r2SCAN predicts that a neutral P vacancy (site 3 of 5) in Ga6NP5 [P3m1] (48-atom cell) (remark: doubtful: the moment doesn't fit the electron count, so bands are partly filled on this k-mesh) has a M<sub>tot</sub> per cell of 0.778 μ_B and a maximum spin magnetic moment on a single atom of 0.051 μ_B.

MACE-MPA-0 (machine-learned potential) predicts that the (010) face of CuHg<sub>2</sub>InSe<sub>4</sub> [Cm, monoclinic] (10.5 Å film) has a surface energy of 0.18 J/m2.

SevenNet-0 (machine-learned potential) predicts that Al<sub>14</sub>CaCdSr<sub>4</sub> [I-42m, tetragonal] has a cell volume per atom of 23.8 Å3/atom.

MACE-MPA-0 (machine-learned potential) predicts that the Sb<sub>As</sub> defect (site 1 of 2) in AsGa<sub>3</sub>NP [Cm, monoclinic] (1 in 6) has a ΔE<sub>sub</sub> of 0.71 eV.